[PET-OMat-S (machine-learned potential)] Hf₃Mo₂N₅ [R3̄m] (remark: without LO-TO splitting): highest zone-center phonon = 578 cm⁻¹
[GFN1-xTB (tight binding)] MoSe₂, sheet, biaxially strained in plane by -0.5% (remark: without LO-TO splitting): highest zone-center phonon = 304 cm⁻¹